TiNiSi-type LaPtSn, (010) slab; r²SCAN+rVV10; surface energy σ 1.23 J/m²
La12Y11GaO24(O2)12 (space group #8); DFT (r2SCAN); V/N 14.1 Å3/atom
Sr7V4Te12O41 (space group #2); DFT (r2SCAN); V/N 16.0 Å3/atom
Cs12Pb11CrBr24Cl12 (space group #2); DFT (r2SCAN); ρ_calc 4.68 g/cm3; E_hull (compound itself excluded from the hull) 19 meV per atom; crystal binding energy relative to isolated atoms 3.08 eV/atom
Hg3VO2F6 (space group R-3m); r²SCAN+rVV10 (remark: the magnetic order is undecided); maximum atomic magnetic moment μ_max 0.77 μB; Js 0.07 T; lowest energy among non-FM spin configurations, referenced to FM 1 meV per magnetic atom
zinc-blende Ge0.5Si0.5 (space group #216); evGW0 from r²SCAN; minimum direct band gap (evGW0) 2.77 eV
LiNiNbO4 (space group #91); r²SCAN+U; elastic shear modulus 53 GPa; Young's modulus 138 GPa
La2Ni2Zn (space group #71); DFT-PBEsol; calculated band gap 0.00 eV
TiV2 (space group #139); r²SCAN+rVV10; elastic shear modulus 54 GPa; Young's modulus 140 GPa
WC-type VN (space group P-6m2), (21-30) surface; DFT (r2SCAN); surface energy σ 3.62 J/m²
Co2AlGe (space group Fm-3m); DFT (r2SCAN); formation energy E_f of the most favorable swap defect between two different elements 0.09 eV
Fe2AlB2 (space group #65), (111) slab; DFT (r2SCAN); surface energy σ 2.32 J/m²